Computed values

crystal, symmetry, case, theory, result
Ta3Pb, "P4/mmm, no. 123", -, RPA@r²SCAN, heat of formation 0.14 eV per atom
BeZnSi2Sb2P2, "C2, no. 5", -, DFT-PBEsol, volume per atom 21.3 Å3/atom
SiGe4C, "P3m1, no. 156", under uniaxial strain of +0.75% in the [1-100] direction, PET-MAD-S 1.6 (machine-learned potential), min. optical phonon freq. at Γ (imag. as negative) 66.07 cm-1
CsK3H4, "I4/mmm, no. 139", "(001) biaxial strain, ε = +1.6%", DFT-r2SCAN, a-axis length 6.011 Å; lattice parameter c 11.61 Å; density 2.013 g/cc; mean nearest-neighbour (NN) spacing 2.842 Å; d_min(Cs–first shell) 3.005 Å; longest Cs bond length in the first coordination shell 3.097 Å
Mn4Pd4BiSb3, "P-43m, no. 215", -, DFT-PBEsol, spin polarisation of the electronic states near the Fermi level 50.56 %; polycrystalline shear modulus in the Voigt-Reuss-Hill approximation 22.83 GPa; Young's modulus E in the Hill approximation 63.93 GPa; stiffness matrix element C11 125.1 GPa; stiffness matrix element C12 97.05 GPa; stiffness matrix element C44 31.68 GPa
CV2, "P-3m1, no. 164", shear strain of +5.4% between the [0001] and [1-100] directions, GFN1-xTB (tight binding), min. optical phonon freq. at Γ (imag. as negative) 149.2 cm-1
CsSiO6I, "P312, no. 149", -, PBEsol+D3, volume per atom 16.0 Å3/atom
BaRaPb2F8, P4/mmm, -, TASK, calculated E_gap 6.23 eV
BaCaH2N2, "I41md, no. 109", -, PBE0, calculated E_gap 3.33 eV
BaCdF4, "Cmcm, no. 63", -, DFT-r2SCAN, m_e* 0.55 m_e
BaCuSi2, R-3m, -, DFT-PBEsol, average DOS within approximately ±0.2 eV of the Fermi level 0.358 states/eV per atom; polycrystalline shear modulus in the Voigt-Reuss-Hill approximation 35.40 GPa; Young's modulus E in the Hill approximation 91.12 GPa; stiffness matrix element C11 127.6 GPa; stiffness matrix element C12 55.92 GPa; stiffness matrix element C13 42.29 GPa
RbAuSeS, Pmc21, -, DFT-PBEsol, static dielectric constant κ 9.7